Computed values

monoclinic Cd$_{7}$Se$_{6}$Te (space group C2/m)
functional: r2SCAN
formation energy from the elements: -0.60 eV/atom

Dy2CuGa intermetallic (space group P4/mmm, no. 123), -2.25% uniaxial strain along [001]
functional: PBEsol
remark: not the ground state
volume per atom: 20.9 Å^3/atom

hexagonal AlGaMg$_{4}$O$_{7}$ (space group P6$_{3}$/mmc)
functional: PBEsol
volume per atom: 11.0 Å^3/atom

double perovskite Cs2AgAsCl6 (space group Fm-3m), on the lattice of Cs2AgSbCl6
functional: M05-2X
calculated energy band gap: 4.61 eV

MgYAu2 (space group P63/mmc)
functional: SCAN
remark: doubtful: it includes the strain energy of another functional's geometry
formation energy from the elements: -1.01 eV/atom

tetragonal CuPdV$_{3}$ (space group I4mm)
functional: PBEsol
mean density of states in a window of roughly ±0.2 eV centred on E$_{F}$: 0.885 states/eV per atom

MgZr3N4 (space group Pm-3m)
functional: r2SCAN
remark: doubtful
C$_{11}$: 491.6 GPa
ν$_{VRH}$: 0.214
polycrystalline longitudinal sound velocity: 8.688 km/s

NdNiAl2 intermetallic (space group Cmcm, no. 63), -1% uniaxial strain along [001]
functional: PBEsol
remark: doubtful: the cells may be in different spin or electronic states, so their differences needn't come from the stated change
strain-induced change in total energy: 0.642 meV per atom

orthorhombic CdSe$_{2}$Zn (space group Amm2)
functional: LDA
mean density of states in a window of roughly ±0.2 eV centred on E$_{F}$: 0.153 states/eV per atom
mean carrier speed at the Fermi energy: 3.969 10⁵ m/s

stillwellite-type SrBPO5 (space group P3221)
functional: mBEEF
formation energy from the elements: -3.00 eV/atom

orthorhombic Co$_{2}$FeTi$_{2}$ (space group Immm)
functional: r2SCAN
remark: doubtful
mean density of states in a window of roughly ±0.2 eV centred on E$_{F}$: 0.958 states/eV per atom
spin polarization near E$_{F}$: -17.97 %
maximum spin magnetic moment on a single atom: 2.568 Bohr magnetons

Li14P2N6O3 (space group P-3), +2.4% biaxial strain in the (0001) plane, other dimensions held
functional: PET-OMat-S (machine-learned potential)
strain-induced change in total energy: 6.417 meV per atom
half-trace of the in-plane stress tensor (compression negative): 4.434 GPa

trigonal Co$_{8}$CuTiW$_{2}$ (space group P3m1)
functional: MACE-MPA-0 (machine-learned potential)
polycrystalline shear modulus in the Voigt-Reuss-Hill approximation: 77.55 GPa
aggregate Young's modulus Y (VRH): 206.4 GPa
C$_{11}$: 331.0 GPa
C$_{12}$: 146.6 GPa
C$_{13}$: 138.3 GPa
C$_{33}$: 320.7 GPa

tetragonal AuH$_{6}$NaRb$_{2}$ (space group I4/mmm)
functional: PBEsol
mass per unit volume: 3.951 g/cm3
nearest-neighbor distance averaged over all atoms: 2.036 Å
lattice parameter a: 5.740 Å
c: 10.13 Å
mean distance between the sodium site and the 2 closest atoms: 2.125 Å

monoclinic Cu$_{2}$Fe$_{2}$Ni$_{2}$Pt (space group C2/m)
functional: EAM (force field)
volume per atom: 11.6 Å^3/atom

RuAu6Al (space group P4/mmm)
functional: r2SCAN
net magnetization: 0.00 Bohr magnetons per atom